Calculated properties

Within r²SCAN+rVV10, VFeSe₃ (P2₁) is found to have an in-plane effective electron mass m*e,∥ of 6.0 m₀, an electron density-of-states effective mass of 13 m₀, a Nc at 300 K of 1.2e+21 cm^-3, a CB1–CB2 separation within the CBM spin channel of 0.00 eV, a hole mass of 4.2 m₀ and a mh* (∥ layers) of 3.2 m₀.